Na<sub>2</sub>SiO<sub>3</sub> in No. 36 by PBEsol+D3 -> conduction-band effective mass 0.47 m₀
rutile TiO<sub>2</sub> by SCAN -> computed bandgap 2.2 eV [experiment: band gap 3.0 eV (rutile, bulk)]
YLaO<sub>3</sub> in No. 164, biaxially strained by -0.8% in the (0001) plane by r²SCAN+D3(BJ) -> conduction-band effective mass 1.06 m₀
PtAu in P-6m2 by DFT (PBEsol) -> polycrystalline longitudinal sound velocity 3.851 km s⁻¹, transverse sound velocity v<sub>t</sub> of the polycrystalline aggregate 1.673 km s⁻¹, θ<sub>D</sub> from elastic constants 223.3 K
AlScIn<sub>2</sub>N<sub>4</sub> in No. 160 by PET-OMat-S (machine-learned potential) -> bulk modulus B 186 GPa
SbI<sub>2</sub> in No. 139 by vdW-DF-cx -> ρ<sub>0λ</sub> within the basal plane 15.37 10⁻¹⁶ Ω m², ρ<sub>0</sub> × λ (∥ c) 27.60 10⁻¹⁶ Ω m²
ZrTe<sub>2</sub> in No. 194 by DFT-LDA -> bulk modulus B 35 GPa
CuAu-ordered GaAlAs<sub>2</sub>, biaxially strained by -1.5% in the (110) plane by SevenNet-0+D3(BJ) (machine-learned potential) -> cell volume per atom 23 Å^3/atom
Si8CGe7 in C2, +1.5% biaxial strain in the (001) plane by GLLB-SC -> conduction-band effective mass 0.29 m₀
VZr<sub>2</sub>C in No. 194 by DFT (PBEsol) -> net magnetic moment μ 0.3 Bohr magnetons per atom
Ta<sub>2</sub>LiKO<sub>6</sub> in No. 5, biaxially strained by +1% in the (010) plane by DFT (PBEsol) -> conduction-band effective mass 2.05 m₀
GeSi<sub>3</sub>O<sub>8</sub> in No. 12, +1% biaxial (100) strain at constant perpendicular cell length by HSE06@PBE -> computed smallest direct gap 5.596 eV